chalcopyrite ZnSnAs2 [I-42d], +0.8% uniaxial strain along [110] by MVS -> calculated band gap 1.45 eV; vs measured: unstrained ZnSnAs2 (I-42d): band gap 0.7 eV
trigonal Ti3Se2Te4 [#164] by HSE06+D3(BJ) -> calculated band gap 0.00 eV
tetragonal Al2Te3 [#109] by DFT (r2SCAN) -> calculated band gap 2.09 eV; vs measured: Al2Te3 (phase not stated): band gap 2.5 eV
orthorhombic Nb2V2CN3 [#65] by DFT-PBEsol -> calculated band gap 0.00 eV